Computed values

## TaNbAsP (Imm2), (100) surface, 5.0 Å film
DFT (PBE) results
work function: 4.6 eV